Calculated properties

(2×1) reconstruction of clean Si(001), band of the bend of SiH bonded to three Si (2 modes per cell) at the reacting site after the step SnH4(g) → SnH3* + H* (at neighbouring atoms of two dimers in one row (bare Si and bare Ge)), 2.4 nm² surface cell; rev-vdW-DF2 (remark: not checked against measurements; the product may have lower forms); per-cell infrared absorption intensity for light polarized normal to the surface: 0.2 km/mol
β-Si₃N₄(0001) with NH₂ and NH coverages of 6.0 and 6.0 nm⁻², band of the bend of NH bonded to Hf and Si (one mode per cell) at the reacting site after the step N-H* + N-HfCl3* → (N)2HfCl2* + HCl (earlier: HfCl4 binds at N-H and loses Cl as HCl), 1.5 nm² surface cell; r2SCAN+rVV10 (remark: not checked against measurements; the product may have lower forms); per-cell infrared absorption intensity for light polarized normal to the surface: 23 km/mol
Q³ α-cristobalite SiO₂(101) surface (4.9 SiOH nm⁻²), band of the bend of OH bonded to Si (the lower in wavenumber of 2 such; 3 modes per cell) at the reacting site after the step In-O-H* + HfCl4 → In-O-HfCl3* + HCl (earlier: InMe3 binds at O-H and loses Me as CH4, then H2O replaces the grafted group's Me with OH, releasing CH4 (twice)), 1.6 nm² surface cell; PBEsol (remark: not checked against measurements; another conformer than in r2SCAN+rVV10; the product may have lower forms; rough, from few k-points); IR intensity per cell summed over both in-plane directions: 510 km/mol
amorphous InGaZnO₄ surface with 6.9 OH groups per nm², band of the bend of OH bonded to In and Zn (the lower in wavenumber of 2 such; one mode per cell) at the reacting site before the step O-H* + AlMe3 → O-AlMe2* + CH4, 1.2 nm² surface cell; PBEsol (remark: not checked against measurements; one small patch, and a learned potential made the glass; less sure, as it couples to atoms that were held); per-cell infrared absorption intensity for light polarized normal to the surface: 25 km/mol